When Sb2Se2S in Pnma is calculated with PBE+D3(BJ), the average S nearest-neighbor distance is 2.590 Å.